Computed values

- Ca3 In7 Ir4 (C2/m): r2SCAN bandwidth of hyperbolic dispersion 0.00 eV, ⟨ε2^inter⟩ (800–2500 nm) 42
- YMg4Pt (Pmma): r2SCAN bandwidth of hyperbolic dispersion 0.00 eV, ⟨ε2^inter⟩ (800–2500 nm) 43
- LaPd2Si3 (I4/mmm): r2SCAN bandwidth of hyperbolic dispersion 0.00 eV, ⟨ε2^inter⟩ (800–2500 nm) 31
- Sc5Ru6Al (Immm): r2SCAN bandwidth of hyperbolic dispersion 0.00 eV, ⟨ε2^inter⟩ (800–2500 nm) 42
- AgGa2S4 (P-42m): r2SCAN bandwidth of hyperbolic dispersion 0.51 eV, ⟨ε2^inter⟩ (800–2500 nm) 2.5
- Ca2 S6 Sc3 (C2/m): r2SCAN bandwidth of hyperbolic dispersion 0.07 eV, ⟨ε2^inter⟩ (800–2500 nm) 0.09
- BaZn4Sn3 (P4/mmm): r2SCAN bandwidth of hyperbolic dispersion 0.00 eV, ⟨ε2^inter⟩ (800–2500 nm) 37
- Ca1 Cu6 Mg6 (Immm): r2SCAN bandwidth of hyperbolic dispersion 0.00 eV, ⟨ε2^inter⟩ (800–2500 nm) 41
- Ti3Rh2Zn3 (P-62m): r2SCAN bandwidth of hyperbolic dispersion 0.00 eV, ⟨ε2^inter⟩ (800–2500 nm) 50
- ordered Hf3In0.8Al0.2 (P4/mmm): r2SCAN bandwidth of hyperbolic dispersion 0.00 eV, ⟨ε2^inter⟩ (800–2500 nm) 49
- TaWMo2 (Immm): r2SCAN bandwidth of hyperbolic dispersion 0.00 eV, ⟨ε2^inter⟩ (800–2500 nm) 35
- Y5Ag4Zn (P4/mmm): r2SCAN bandwidth of hyperbolic dispersion 0.00 eV, ⟨ε2^inter⟩ (800–2500 nm) 32
- Ir2 Mg2 Ru1 Sc5 (P4/mbm): r2SCAN bandwidth of hyperbolic dispersion 0.00 eV, ⟨ε2^inter⟩ (800–2500 nm) 46
- Ag1 Au5 La6 (Immm): r2SCAN bandwidth of hyperbolic dispersion 0.00 eV, ⟨ε2^inter⟩ (800–2500 nm) 24
- Ag3 Mg2 Zn1 (Cmmm): r2SCAN bandwidth of hyperbolic dispersion 0.00 eV, ⟨ε2^inter⟩ (800–2500 nm) 36
- Mg3 Pd2 Y1 (Immm): r2SCAN bandwidth of hyperbolic dispersion 0.00 eV, ⟨ε2^inter⟩ (800–2500 nm) 49